Computed values

At the transition-state theory on HSE06-D3(BJ)//r2SCAN+rVV10 level, the reaction O-[C5H13O2Si]* + Ru(EtCp)2 → O-Ru(EtCp)* + [C5H13O2Si]EtCp (Ru(EtCp)2 = bis(ethylcyclopentadienyl)ruthenium) at a full inhibitor layer of trimethoxy(propyl)silane (bound by Si(nPr)(OMe)3 + H* → SiC5H13O2* + CH4O; 2.8 per nm²) on amorphous SiO2 surface with an OH density of 4.1 nm⁻² (1.45 nm² cell, gas at 10 Pa) (remark: not checked against measurements; from a constrained structure, not a true saddle; one patch of a glass that a learned potential made; the slab has a lower form; with estimated vibrations) shows a Arrhenius activation energy of the reaction from the adsorbed state (250 °C) of 6.09 eV, a log10 of the rate constant of the reaction from the adsorbed state in s⁻¹ (250 °C) of -47.6 and a log10 of the reaction probability per collision (250 °C) of -60.6. At the r2SCAN with semicore states level, a Zn atom (bonded to 4 O at 1.94 to 2.08 Å) in gallium zinc oxide (amorphous, 1 Ga per 5 Zn) (defect-free, quenched sample 2) (remark: such values missed their lab check; a learned potential made the glass) shows a quadrupole coupling C_Q of ⁶⁷Zn of 22.8 MHz. According to r2SCAN on r2SCAN+rVV10 geometries, one HF molecule in a-C:H network whose H atomic fraction is 36% (represented by C96H54) (at one cell's lowest site, centred 2.75 Å from the nearest atom of the undisturbed glass, closest contact H to C 2.04 Å) (remark: not checked against measurements; the glass is a bond-switching model) has a solution energy (from the free gas, negative if bound) of -0.44 eV. According to HSE06 on r2SCAN+rVV10 geometries, magnesium- and tantalum-codoped wurtzite AlN, with 25% and 12.5% of cation sites occupied, respectively ((0001) film at +1% biaxial strain, one quasi-random Al30Mg12Ta6N48 cell, uniform polarization reversal through the layered hexagonal structure) has a calculated band gap (at the transition state) of 1.6 eV.